Computed values

Crystal; Symmetry; System; Method; Remark; Result
C3Ca3Se; P-6m2; -; PBEsol; -; formation energy -0.61 eV atom⁻¹
RbCoO6I; P312; -; r2SCAN; -; "electronic DOS in a window of about ±0.4 eV centered on the Fermi energy 0.326 states/eV per atom; spin polarization P close to the Fermi level -95.33 %; max. atomic spin moment m_s 0.678 μB"
B2GaTa5; Fmmm; C_B, 1 in 8; r2SCAN; -; "length of lattice vector a 8.861 angstrom; length of lattice vector b 8.831 angstrom; c 11.61 angstrom; mean distance between the dopant and the closest atom 2.330 angstrom; change in cell volume per atom -0.500 %"
AlNOZn(100) surface; Pca21; 13.7 Å film; OFR2; -; CBM depth below vacuum 3.67 eV
SbScSr; I4/mmm; Hf_Sc, 1 in 10; r2SCAN+rVV10; -; electronic DOS in a window of about ±0.4 eV centered on the Fermi energy 0.988 states/eV per atom
AlFe2Ta; P4/mmm; Pb_Al, 1 in 8; PET-OMAD-S+D3(BJ) (machine-learned potential); -; substitution energy 3.04 eV
Hg2S3Zn; Cmc21; -; SevenNet-l3i5 (machine-learned potential); -; V/N 24.5 A^3/atom
MnNiSe3; R-3; (0001) surface, 10.5 Å film; PBEsol; -; "electronic DOS in a window of about ±0.2 eV centered on the Fermi energy 0.655 states/eV per atom; spin polarization P close to the Fermi level -25.99 %; max. atomic spin moment m_s 2.699 μB"
ordered KTa0.5Nb0.5O3; I4mm; vanadium at the niobium position, 1 in 4; MS1; doubtful: it includes the strain energy of another functional's geometry; substitution energy 1.95 eV
Zr3C2Sn; P63/mmc; Hf substituting for Zr (3-fold site), 1 in 18; r2SCAN; -; substitution energy 0.06 eV
Cd3LiO4Rb; Cm; V_O (q = 0) (site 1 of 4), 27-atom cell; HSE06; -; "computed width of the largest electronic gap close to E_F 2.026 eV; computed energy separation between the highest filled and lowest empty states 2.026 eV"
Mo2SSeTe2; -; Bi substituting for Se in a sheet, 1 in 6; PBEsol; doubtful; "net μ_spin per cell 0.500 μB; max. atomic spin moment m_s 0.081 μB"
CHfSZr(11-20) surface; R3m; 8.4 Å film; r2SCAN; -; electronic DOS in a window of about ±0.2 eV centered on the Fermi energy 0.370 states/eV per atom
S4Sn3Te4V; P3m1; As_S (site 4 of 4), 1 in 12; rVV10; doubtful: the cells may differ in a second way, such as a distortion that only some of them made, so their differences needn't come from the stated change; substitution energy 1.41 eV
Ba3In2Bi2Sb2; Cm; -; MACE-MPA-0 (machine-learned potential); -; formation energy -0.69 eV atom⁻¹
BaLiP(11-20) surface; P63/mmc; 11.2 Å film; HSE06; -; CBM depth below vacuum 2.01 eV
Hf2Mg3N6Zr; C2/m; -; PBEsol; -; bulk modulus B 194 GPa
Br6Cs2HgSn(11-20) surface; R-3; 12.0 Å film; HSE06; -; computed E_gap 1.77 eV
AsGa2InSb2; Cm; -; PBEsol; -; lowest zone-center optical phonon frequency (negative if imaginary) 43.65 cm^-1
NbPdTa(100) surface; P4/nmm; 6.5 Å film; WC; doubtful: it includes the strain energy of another functional's geometry; surface energy 2.92 J/m^2
LaZn4; Cmcm; V_La (q = 0), 30-atom cell; r2SCAN; -; electronic DOS in a window of about ±0.4 eV centered on the Fermi energy 0.567 states/eV per atom
CuHgIS(010) surface; Pna21; 8.3 Å film; PET-MAD-S 1.6 (machine-learned potential); doubtful: the cell's symmetry or starting geometry may have kept it from a lower structure; surface energy 0.27 J/m^2
BaRh2Zn; R-3m; -; HSE06; -; "elastic constant C33 116.0 GPa; elastic constant C44 8.95 GPa; polycrystalline Poisson's ratio ν (Hill average) 0.336"
Co2LaZn5(010) surface; Immm; 7.2 Å film; r2SCAN; -; "mean nearest-neighbour (NN) spacing 2.458 angstrom; distance between the top and bottom atomic planes of the slab 6.053 angstrom; minimum nearest-neighbour distance 2.361 angstrom"
Cr2MnTi; F-43m; Cr_Ti (q = 0), 32-atom cell, from the pure elements; MACE-MPA-0 (machine-learned potential); -; E_f 0.28 eV
Ag6CaY2(10-10) surface; P6/mmm; 21.0 Å film; HSE06; -; electronic DOS in a window of about ±0.2 eV centered on the Fermi energy 0.575 states/eV per atom
Fe9MnPt2; P4/mmm; -; r2SCAN; -; "electronic DOS in a window of about ±0.4 eV centered on the Fermi energy 0.736 states/eV per atom; spin polarization P close to the Fermi level -53.19 %; max. atomic spin moment m_s 3.226 μB"
Au2Ga2Y(100) surface; I4/mmm; 6.0 Å film; rMS-RPBEl; doubtful: it includes the strain energy of another functional's geometry; surface energy 1.16 J/m^2
C2InNb4Ni; P-6m2; O_i (q = 0), 32-atom cell; HSE06; -; electronic DOS in a window of about ±0.4 eV centered on the Fermi energy 0.379 states/eV per atom
NbS2Se6W3; Imm2; V_Se (q = 0) (site 1 of 3), 24-atom cell; r2SCAN+D3(BJ); -; electronic DOS in a window of about ±0.4 eV centered on the Fermi energy 0.184 states/eV per atom
AuPd3Sb8(0001) surface; R-3; 7.5 Å film; PET-OMAD-S (machine-learned potential); -; surface energy 0.99 J/m^2
O8W3; P2/c; Ta_W (site 1 of 2), 16.7% Ta; optB88-vdW; doubtful: the average over energy may be far from the value at the Fermi level itself, and can even change the other way; electronic DOS in a window of about ±0.4 eV centered on the Fermi energy 0.351 states/eV per atom